First-principles data

Task: estimate the r²SCAN result for CaY (space group R-3m, rhombohedral).
Answer: cell volume per atom 37.4 Å³ per atom

Task: estimate the r2SCAN+U result for CuMoO$_{4}$-III.
Answer: net magnetic moment μ 0.00 Bohr magnetons per atom

Q: What does r²SCAN give for the (113) surface of Er2CuGe6 (space group Amm2)?
A: The surface energy is 0.90 J/m2.

Task: estimate the PBEsol result for SrNb$_{4}$O$_{6}$ (space group P4/mmm, tetragonal).
Answer: rigidity modulus 117 GPa and Young's modulus E 295 GPa

Q: What does r²SCAN give for TbMnO3 (space group Pnma)?
A: The B$_{0}$ is 174 GPa.
Experiment gives it a bulk modulus of 188 GPa (orthorhombic, synchrotron XRD).

Q: What does r²SCAN give for CaPtIn5 (space group P4/mmm)?
A: The cell volume per atom is 23.7 Å³ per atom.

Task: estimate the r2SCAN+rVV10 result for SnB$_{2}$O$_{3}$F$_{2}$ (space group P31m, trigonal).
Answer: B$_{0}$ 75 GPa

Task: estimate the r2SCAN+rVV10 result for the SrCuGa (210) surface (space group P2$_{1}$3, cubic).
Answer: work function 3.42 eV

Task: estimate the HSE06 result for CNGS (Ca$_{3}$Ga$_{3}$NbSi$_{2}$O$_{14}$).
Answer: calculated E$_{g}$ 5.34 eV

Q: What does r²SCAN give for $\mathrm{Ni_{i}}$ in InIr$_{2}$O$_{6}$ (space group P2$_{1}$/m, monoclinic)?
A: The relaxation volume of one Ni interstitial is 7.8 Å3 and the net cell magnetic moment change ΔM for one added Ni atom is 3.18 Bohr magnetons.

Q: What does r2SCAN+rVV10 give for Sc$_{2}$ZnN (space group Cmcm, orthorhombic)?
A: The B$_{0}$ is 117 GPa.

Q: What does HSE06 give for CoSc$_{7}$W$_{12}$O$_{48}$ (space group P1, triclinic)?
A: The calculated minimum direct band gap is 4.65 eV.

Task: estimate the r²SCAN result for a (001)-oriented surface of Cu2MgSiTe3S (space group Cm).
Answer: surface energy 0.32 J/m2

Task: estimate the r²SCAN result for Ag$_{6}$TcF$_{12}$ (space group R-3, rhombohedral).
Answer: cell volume per atom 15.0 Å³ per atom

Q: What does r²SCAN give for TaP$_{2}$ (space group C2/m, monoclinic)?
A: The heat of formation is -0.75 eV per atom.

Q: What does r2SCAN+rVV10 give for LiGa$_{5}$ (space group P6/mmm, hexagonal)?
A: The net magnetic moment μ is 0.00 Bohr magnetons per atom.

Task: estimate the r²SCAN result for Bi6PuO12 (space group R-3).
Answer: rigidity modulus 27 GPa and Young's modulus E 72 GPa

Task: estimate the r²SCAN result for Sc$_{2}$In$_{4}$O$_{9}$ (space group P-3c1, trigonal).
Answer: shallow-donor binding energy in the hydrogenic effective-mass approximation 27.0 meV, orbit radius of a donor electron in the hydrogenic model 18.7 Å and static dielectric constant for point-charge screening 14.1

Q: What does r²SCAN give for the (110) surface of Zr2CdAl (space group P4/mmm)?
A: The work function is 3.73 eV.

Q: What does the study of adsorption in HSE06 (starting from r2SCAN's structures) give for the Sc$_{3}$Al$_{5}$O$_{12}$ (110) surface (space group Ia-3d, cubic)?
A: The E$_{ads}$(F) from HSE06 is -0.73 eV.

Q: What does r²SCAN give for K$_{2}$NaInP$_{2}$ (space group Ibam, orthorhombic)?
A: The B$_{0}$ is 26 GPa.

Q: What does r²SCAN give for PaMnSi$_{2}$ (space group Pnma, orthorhombic)?
A: The mass density is 8.40 g/cm^3, the signed distance to the hull of all other phases (positive above) is -7 meV atom⁻¹, the E$_{coh}$ per atom is 5.25 eV per atom and the density of states at the Fermi level is 0.76 per eV per atom.

Q: What does LDA give for the Zr$_{6}$FeBi$_{2}$ (10-10) surface (space group P-62m, hexagonal) (no spin)?
A: The work function is 4.05 eV.

Q: What does r²SCAN give for a neutral C vacancy in HfNbC (space group Pmn21)?
A: The change in net magnetic moment per vacancy is 0.00 Bohr magnetons.